DFT results

Crystal	Case	Method	Remark	Result
bare monoclinic HfO2(-111)	C atom (in C2H6N; bonded to 3 H and N; one of 2 alike) of the adsorbed product of the step Zr(NMe2)4 → Zr(NMe2)3* + NMe2*, coverage 0.76 per nm²	HSE06 ΔSCF on r²SCAN+rVV10 geometries	its lab check passed, but had no case like this; the product may have lower forms	C 1s core ionization energy (relative to the vacuum level of the surface with no adsorbate, calibrated using one experimental peak) 289.88 eV
α-cristobalite SiO2(101) with 4.9 Q³ silanols/nm²	C atom (in C8H21N2Sn; bonded to 3 H and C; one of 3 alike) of the adsorbed product of the step O-H* + Sn(tBu)(NMe2)3 → O-Sn(tBu)(NMe2)2* + HNMe2, coverage 0.61 per nm²	HSE06 ΔSCF on r²SCAN+rVV10 geometries	its lab check passed, but had no case like this; the product may have lower forms	C 1s core ionization energy (relative to the vacuum level of the surface with no adsorbate, calibrated using one experimental peak) 290.60 eV
OH-terminated m-ZrO2(-111) (4.5 bridging OH nm⁻²)	C atom (bonded to 2 H and 2 C; one of 2 alike) of intact adsorbed BuNH2, coverage 0.75 per nm²	r²SCAN ΔSCF on r²SCAN+rVV10 geometries	its lab check passed, but had no case like this; a bond of the surface opens	C 1s core ionization energy (relative to the vacuum level of the surface with no adsorbate, calibrated using one experimental peak) 289.69 eV
hydroxyl-terminated alpha-Al2O3(0001) with 5.1 terminal and 5.1 bridging OH groups per square nanometer	C atom (bonded to H, N and C; one of 2 alike) of intact adsorbed pyridine, coverage 0.73 per nm²	HSE06 ΔSCF on r²SCAN+rVV10 geometries	a bond of the surface opens	C 1s core ionization energy (relative to the vacuum level of the surface with no adsorbate, calibrated using one experimental peak) 292.24 eV
bare Ru(0001) surface	C atom (bonded to 2 H, N and C) of intact adsorbed (3-aminopropyl)triethoxysilane, coverage 0.63 per nm²	r²SCAN ΔSCF on r²SCAN+rVV10 geometries	its lab check passed, but had no case like this	C 1s core-level binding energy (CLBE, Fermi-level reference, aligned to one measured peak) 286.26 eV
hydroxylated (001) surface of anatase TiO2 with 4.7 terminal OH groups per nm²	C atom (bonded to 3 H and N; one of 4 alike) of intact adsorbed SiMe2(NMe2)2, coverage 0.78 per nm²	r²SCAN ΔSCF on r²SCAN+rVV10 geometries	its lab check passed, but had no case like this; the real surface's full reconstruction is left out; at best metastable, as a reacted form is lower	C 1s core ionization energy (relative to the vacuum level of the surface with no adsorbate, calibrated using one experimental peak) 290.51 eV